Simulation summary

monoclinic Ag2CO3 | HSE | calculated energy band gap: 1.90 eV [measured: band gap = 2.5 eV (monoclinic)]
triclinic Cl1 Hg1 Te1 (space group P-1), freestanding sheet, 3-layer slab | DFT-LDA | calculated energy band gap: 0.73 eV
SrCa3Zn (space group Cm) | AM05 | calculated energy band gap: 0.00 eV
tetragonal Au1 In1 Ni2 (100) (space group I-4m2), 3.8-Å-thick slab | DFT-LDA | calculated energy band gap: 0.00 eV
hexagonal Bi1 Br1 Se1 (space group P6_3mc) | LDA (VWN) | calculated energy band gap: 1.21 eV [measured: Bi1 Br1 Se1 (Pnma): optical gap = 1.54 eV (light polarised E perpendicular to c)]
In4 Ti5, slab cut parallel to the (110) plane, thickness of about 7 Å, with substitution of the outermost In by Sn | GGA-PBEsol | calculated energy band gap: 0.00 eV
orthorhombic Al1 Ca1 Pt1 (010) (space group Pbcm), 15.1-Å-thick slab | HSE | calculated energy band gap: 0.00 eV
TaNb3Pt8 (space group Immm) | GGA-PBEsol | calculated energy band gap: 0.00 eV
triclinic Pb7 S5 Se2 (space group P-1) | HSE | calculated energy band gap: 0.82 eV
cubic O3 Si1 Sr1 (space group Pm-3m) | rMGGAC | calculated energy band gap: 4.11 eV
TiPd, (010) film, about 11 Å thick (on the ordered crystal's own axes), with Pt for the outermost Pd | HSE | calculated energy band gap: 0.00 eV
hexagonal In1 Mg1 Zn1 (space group P-6m2) | HSE | calculated energy band gap: 0.00 eV
Ag2 Ca2 Ge2 La1, slab cut parallel to the (11-20) plane, ca. 11 Å thick, in the ordered crystal's own setting, outermost Ag sites occupied by Au | HSE | calculated energy band gap: 0.00 eV
trigonal Ca1 O6 Pd1 Se1 (space group P312) | MS-PBEl | calculated energy band gap: 2.36 eV
orthorhombic Cs1 Rb1 Sb1 Tl1 (010) (space group Imm2), 6.2-Å-thick slab | HSEsol | calculated energy band gap: 0.58 eV
tetragonal Cu1 Ni2 Ti1 (110) (space group P4/mmm), 10.7-Å-thick slab | HSE | calculated energy band gap: 0.00 eV
In8 Se1, slab cut parallel to the (100) plane, thickness of about 11 Å, with substitution of the outermost In by Fe | HISS | calculated energy band gap: 0.00 eV
orthorhombic S1 Sc3 Se2 (space group Immm) | HISS | calculated energy band gap: 0.00 eV
monoclinic ordered Ga2Se1.5Te1.5 (010) (space group Cm), 8.1-Å-thick slab | HSE | calculated energy band gap: 2.35 eV
Na (space group Im-3m), (111) surface, 9.6 Å film | r²SCAN+D3(BJ) | calculated energy band gap: 0.00 eV [measured: bulk Na (bcc, Im-3m): band gap = 0 eV (a metal, no gap)]
V3PdCu (space group I4mm), (110) surface, 8.5 Å film | HSEsol | calculated energy band gap: 0.00 eV
monoclinic Li1 O3 Ru1 (001) (space group P2_1/m), 21.3-Å-thick slab | r²SCAN | calculated energy band gap: 0.00 eV
monoclinic Pb4 S4 Se1 Sn1 (space group Cm) | HSE | calculated energy band gap: 0.65 eV
Zr5In3, (110) film, about 8 Å thick ({101} on the underlying tetragonal axes) | HSE | calculated energy band gap: 0.00 eV